Simulation summary

[HSE06 on r²SCAN geometries] non-crystalline In-Ga oxide of metal composition In:Ga = 1:5, Ga atom (neighbours O at 1.83, 1.85 and 1.87 Å; nearest metal Ga at 2.71 Å; 1.9 Å from the defect) with the most spin in its sphere at an O vacancy (charge +1; the missing O was bonded to 3 Ga; nearest metals Ga at 1.5 Å, Ga at 1.9 Å, Ga at 2.1 Å, Ga at 3.2 Å and Ga at 3.5 Å) (remark: not checked against measurements; a learned potential made the glass; this method's Ga and In couplings were 30 to 70% too small in two measured radicals; the isotropic part lacks core polarization; this form is never the stable one in HSE06): ⁶⁹Ga isotropic hyperfine coupling constant = 2197 MHz, principal ⁶⁹Ga hyperfine coupling constant of smallest magnitude = 2114 MHz, principal ⁶⁹Ga hyperfine coupling constant of intermediate magnitude = 2116 MHz, ⁶⁹Ga hyperfine tensor eigenvalue of greatest magnitude = 2359 MHz
[r²SCAN] Zn-Zr co-doped wurtzite GaN with 8.33% Zn and 8.33% Zr on the cation sites, (0001) layer biaxially strained by 0%, one Ga40Zn4Zr4N48 quasirandom cell, no configurational averaging (remark: the same calculation in r2SCAN+rVV10 missed its lab check): high-frequency dielectric constant perpendicular to the c axis = 5.74, ε_∞ parallel to c = 5.96